Calculated properties

With r²SCAN+rVV10, we obtain for a surface Co atom (bonded to H and 9 Co, and to Si of the adsorbate; 0.1 Å above the adsorbate-free surface's top heavy atom; one of 6 alike) beside intact adsorbed trisilylamine on Co(0001) (clean surface) (surface concentration Γ = 1.19 nm⁻²) (remark: at best metastable, as a reacted form is lower) a bond distance R(Co–H) of 1.59 Å, a d_min(Co–Co) of 2.40 Å, a largest bond length d(Co–Co) of 2.53 Å and an interatomic distance of the Co-Si bond (substrate to adsorbate) of 2.30 Å.